Simulation summary

compound & system & method & remark & result \\
\hline
cubic In$_{2}$O$_{3}$ & Mg replacing In (MgIn), on the 24d site with 6 O neighbours at a mean 2.19 Å, in the growth that favours it most, with chemical potentials relative to the elements of -4.85 eV for Mg and -2.98 eV for In & r2SCAN with HSE06 band edges & not checked against measurements & formation energy with Fermi level at valence band top (charge -1) 3.07 eV; formation energy with Fermi level in mid gap 1.76 eV \\
WSi$_{2}$ & (2 2 $\bar{1}$) surface plane, C11b structure, unreconstructed, vicinal to (110), lowest-energy edge termination in PBEsol at midway chemical potentials, whose least coordinated atom is Si with 5 neighbours, with 1 more Si atom per period than the crystal and its terraces would have & RPBE on rescaled PBEsol geometries & not checked against measurements & surface energy (chemical potentials midway between the pure elements' limits) 2.09 J/m2 \\
(100) face of cubic TaN carrying 2.6 adsorbed chlorine atoms per nm², with no adsorbates beforehand & 0.77 nm² cell & r2SCAN+rVV10 & from a provisional projection; the starting surface has a lower form & mean ICOHP of the intact back bonds to N before the modification (surface Ta bonded to 1 Cl of the added atoms) -4.08 eV; mean ICOHP of the intact back bonds to N after the modification (surface Ta bonded to 1 Cl of the added atoms) -3.66 eV \\
hydroxylated monoclinic HfO2(-111), with 2.3 terminal OH and 2.3 bridging OH per nm² & reaction O-H* + (O)2Hf(NMe2)2* → (O)3Hf(NMe2)* + HNMe2 (later ligand exchange; following O-H* + Hf(NMe2)4 → O-Hf(NMe2)3* + HNMe2 and then O-H* + O-Hf(NMe2)3* → (O)2Hf(NMe2)2* + HNMe2; the grafted Hf is bonded to four O of the surface), 1.31 nm² cell & r2SCAN+rVV10 & not checked against measurements; may be largely strain & desorption energy of the gaseous product 1.80 eV \\
amorphous InGaZnO4 (cooled at 3 K/ps) & Zn atom (bonded to 4 O at 1.97 to 2.09 Å), defect-free, quenched sample 8 & r2SCAN with semicore states & such values missed their lab check; a learned potential made the glass & quadrupole coupling C_Q of ⁶⁷Zn 36.4 MHz \\
hydroxylated α-Al2O3(0001), with 15.3 bridging OH per nm² & gain peak (mostly the antisymmetric deformation of CH3 bonded to O) in the infrared difference spectrum (after less before, reacting groups only, field normal to the surface, 20 cm-1 line width) of the step O-H* + Hf(OMe)4 → O-Hf(OMe)3* + MeOH, 1.4 nm² cell & r2SCAN+rVV10 & not checked against measurements; the product may have lower forms & infrared intensity gained (per cell, as that of one line of the same height) 5.2 km/mol \\
aqueous conversion of [In(C2H3O3)(H2O)4]²⁺ (octahedral, singlet, ligand bound by 1 alcohol OH and 1 carboxyl O, protonated at coordinated alcohol O) to [In(C2H3O3)(H2O)5]²⁺ (pentagonal bipyramidal, singlet, ligand bound by 2 carboxyl O, protonated at alcohol O) & balanced by liquid water; ligand, in any protonation state: glycolate & r2SCAN-D4/SMD//B3LYP-D4 with no outer waters & not checked against measurements & standard Gibbs energy change at 25 °C -4.9 kJ/mol \\
AlN (wurtzite), Y content 16.7% of cation sites & (0001) film at +2% biaxial strain, one quasi-random Al40Y8N48 cell, uniform polarization reversal through the layered hexagonal structure & DFT-LDA & not checked against measurements & switching barrier 238.9 meV per formula unit; energy of the reversed state relative to the start, with the dopants left in place 2.9 meV per formula unit \\